r2SCAN+rVV10 gives the etch step (*O)3Si(CH3) + HF(g) + NH3(g) → (*O)3SiF + CH4(g) + NH3(g) (HF replacing CH3, with NH3 as the proton's relay) on amorphous SiO2 with 4.1 Si-CH3 per nm² (at the Si that starts bonded to O at 1.61, O at 1.64, O at 1.66 and C at 1.84 Å, whose 1.84 Å bond breaks, 1.45 nm² cell) (remark: one patch of a glass that a learned potential made; one site of one small amorphous model; the saddle covers only a later part of the step) a change in zero-point energy from the adsorbed reactant to the transition state of -0.04 eV and a transition-state ZPVE relative to that of the separated reactants of 0.12 eV. r2SCAN+rVV10 gives the reaction BH2* → BH* + H* (decomposition of an adsorbed fragment; the group's H moves to a surface Ge atom that is three or more bonds from its site, and its B atom bonds to a surface Ge atom that is bonded to its site) at the two atoms of one dimer (Ge-BH2 and Ge-H) on Si(001) 2×1 surface with the first layer replaced by Ge, without co-adsorbates (surface supercell of 2.36 nm²) (remark: the surface rearranged as it relaxed) a ΔE_ZPE of activation of -0.12 eV and a ΔZPE of reaction of -0.05 eV. r2SCAN+rVV10 gives the reaction NH3(g) → NH2* + H* (dissociative adsorption; NH2 goes to the Si adatom and H to the Si rest atom) at an adatom and the nearest rest atom (bare Si and bare Si) on clean Si(111)-2×2 with adatoms (simulation cell of area 1.54 nm²) (remark: the surface has already gained unpaired spins) a ZPE(TS) − ZPE(adsorbed reactants) of -0.19 eV and a zero-point energy correction to the adsorption energy before reaction of 0.14 eV.